monoclinic ordered Y3CSe0.5S1.5 (C2/m) by hybrid DFT (HSE06) -> computed band gap 0.00 eV
LiNbCoAl (F-43m) by hybrid DFT (HSE06) -> computed band gap 0.96 eV
Mg2TeS (R3m) by hybrid DFT (HSE06) -> computed band gap 2.36 eV
orthorhombic ordered Ba0.5Ca0.5TiO3 (Amm2) by DFT (r2SCAN) -> computed band gap 2.51 eV
ZnHf(SO4)3 (R3c) by hybrid DFT (HSE06) -> computed band gap 6.69 eV
orthorhombic ordered K0.75Na0.25Br (Cmmm) by hybrid DFT (HSE06) -> computed band gap 5.53 eV
orthorhombic Cs2GeS4Zn (Fddd) by hybrid DFT (HSE06) -> computed band gap 3.97 eV
NiSeO2 (P1) by hybrid DFT (HSE06) -> computed band gap 2.17 eV